Experimentally, Sc2O2S (hexagonal, P63/mmc) has a formation enthalpy of -1828 kJ/mol (298 K).
Q: What does r2SCAN give for Sc2O2S (P-3m1)?
A: The ΔH_f is -3.33 eV atom⁻¹.

Task: estimate the r2SCAN+rVV10 shifted to the HSE06 gap result for BaSrMnSe3 (Cmcm).
Answer: a-axis refractive index at 589 nm 2.43, RI at 589 nm (along b) 2.37 and refractive index for 589 nm light polarised parallel to the c-axis 2.41